Calculated properties

Within DFT (r2SCAN), Cs2NaLaCl6 (cesium sodium lanthanum chloride) (space group P4/mmm, tetragonal) (at 8 GPa) is found to have a mean electron mass of 1.10 electron masses.

Within DFT-PBE, AgSbSeTe (space group P3m1, trigonal) (-2% biaxial strain in the (0001) plane) (remark: without LO-TO splitting) is found to have a top optical phonon of 155 cm⁻¹.

Within DFT-PBE, Zn5In (space group R32, rhombohedral) is found to have a density of 6.832 g/cm³, a mean distance to the nearest neighbour of 2.688 Å, a lattice constant a of 4.634 Å, a lattice constant c of 17.32 Å and a mean distance from the In site to its 6 nearest neighbours of 2.747 Å.

YFe3AlSi (space group P63/mmc) was studied in DFT-PBE, where its volume equals 14.7 Å³ per atom.

SrZrFe4 (space group F-43m, cubic) (no spin) was studied in RPBE (remark: doubtful: it includes the strain energy of another functional's geometry), where its energy relative to the ferromagnetic start equals 409.0 meV per Fe atom.

Within PET-OMat-S (machine-learned potential), Ba2ZrPbO6 (space group Fm-3m, cubic) (+1.5% biaxial strain in the (111) plane) is found to have a volume of 16.1 Å³ per atom.

Within DFT-PBE, RuRhAl2 (space group Pm) is found to have an energy of formation of -0.90 eV per atom.

Within DFT-PBEsol, a freestanding sheet of CdBr2 (cadmium bromide) is found to have an ionization potential of 7.17 eV.

Within DFT-PBEsol, PbLaNi2S6 (space group Fm-3m, cubic) is found to have an energy of formation of -0.62 eV per atom.

Mn3CoNi4 (space group Cmmm, orthorhombic) (+1.6% biaxial strain in the (001) plane) was studied in DFT-PBE (remark: doubtful), where its density of states within about 0.2 eV of the Fermi level equals 0.859 states/eV per atom, its spin polarisation near the Fermi level equals -38.22 % and its energy relative to the unstrained cell equals 5.428 meV/atom.

Ta3Ti2WN6 (space group P3) was studied in DFT (LDA), where its density of states within about 0.4 eV of the Fermi level equals 0.129 states/eV per atom.

antiperovskite Sc3InN (space group Pm-3m, cubic) (-1% biaxial strain in the (001) plane) was studied in MS2, where its density of states within about 0.2 eV of the Fermi level equals 0.482 states/eV per atom.

double perovskite strontium nickel molybdate (space group I4/m, tetragonal) (+3% uniaxial strain along [100]) was studied in DFT (r2SCAN) (remark: doubtful), where its mean electron mass equals 1.27 electron masses.

GeC (germanium carbide) (space group P-6m2, hexagonal) was studied in rev-vdW-DF2, where its lowest optical phonon at the zone centre (negative if imaginary) equals 20.50 cm⁻¹.

β-gallium nitride (+2.4% uniaxial strain along [001], other dimensions held) was studied in GFN1-xTB (tight binding), where its energy relative to the unstrained cell equals 3.365 meV/atom and its uniaxial stress, positive in tension equals 3.424 GPa.

Within CHGNet 0.3.0 (machine-learned potential), BiRuO3 (space group R3c, rhombohedral) (remark: doubtful: it relaxed to a cell whose proportions differ from the given one's by over 8%; without LO-TO splitting) is found to have a top optical phonon of 622 cm⁻¹.

Within PBE+rVV10L, TaTiN2 (space group P-6, hexagonal) (on the lattice of TaVN2) is found to have a density of states within about 0.4 eV of the Fermi level of 0.349 states/eV per atom.

Experiment gives unstrained TiO2 (anatase, I41/amd) an electron mass of 1 m_e (single crystal). titanium dioxide-II (space group Pbcn, orthorhombic) (-3% uniaxial strain along [010], other dimensions held) was studied in DFT-PBE (remark: doubtful), where its mean electron mass equals 2.05 electron masses.

Within PET-MAD-S 1.6+D3(BJ) (machine-learned potential), SnCO4 (space group Cc) (-2% biaxial strain in the (001) plane) is found to have an energy relative to the unstrained cell of 3.488 meV/atom and a mean in-plane stress, positive in tension of -2.385 GPa.

MoZrN2 (space group P4/mmm, tetragonal) was studied in DFT-PBEsol, where its bulk modulus equals 306 GPa.

Within DFT (LDA), α-Ti (space group P63/mmc) (+2.4% biaxial strain in the (0001) plane) is found to have a density of states within about 0.2 eV of the Fermi level of 1.083 states/eV per atom, an energy relative to the unstrained cell of 12.16 meV/atom and a mean in-plane stress, positive in tension of 4.828 GPa.

Within AM05, CsCu2Cl3 (space group Cmcm) (remark: doubtful: it relaxed to a cell whose proportions differ from the given one's by over 8%) is found to have a mean electron mass of 0.44 electron masses.

Within r²SCAN+rVV10, WSSe (space group P-3m1) (remark: doubtful: it includes the strain energy of another functional's geometry) is found to have an energy of formation of -0.77 eV per atom.

L12 TiPt3 (space group Pm-3m, cubic) (+2.4% biaxial strain in the (001) plane) was studied in MACE-MPA-0 (machine-learned potential) (remark: without LO-TO splitting), where its top optical phonon equals 177 cm⁻¹.

Within DFT (r2SCAN), ScTaO4 (space group Cmc21) (+1.5% uniaxial strain along [010]) is found to have a volume of 12.8 Å³ per atom.

Ti3MoSi2C6 (space group C2) (+2% biaxial strain in the (001) plane) was studied in DFT (r2SCAN), where its volume equals 12.3 Å³ per atom.

Within PET-MAD-S 1.6 (machine-learned potential), SnGeO4 (space group P21/c) (+0.5% biaxial strain in the (001) plane) is found to have a volume of 10.7 Å³ per atom.

Within DFT-PBEsol, LiCo2S2O2 (space group Cm, monoclinic) (+0.8% biaxial strain in the (001) plane) is found to have a volume of 11.8 Å³ per atom.

LaTaP2I2 (space group R-3m, rhombohedral) was studied in DFT-PBE, where its volume equals 26.0 Å³ per atom.

Al3NPSb (space group Cm, monoclinic) (+0.5% uniaxial strain along [100]) was studied in DFT (LDA), where its theoretical band gap equals 0.00 eV.

Cd4Bi6ICl (space group C2, monoclinic) was studied in PET-OMat-S (machine-learned potential) (remark: without LO-TO splitting), where its top optical phonon equals 171 cm⁻¹.

LiBaAs (space group P-6m2, hexagonal) (-1.2% biaxial strain in the (0001) plane) was studied in DFT-PBEsol, where its theoretical smallest direct gap equals 0.523 eV.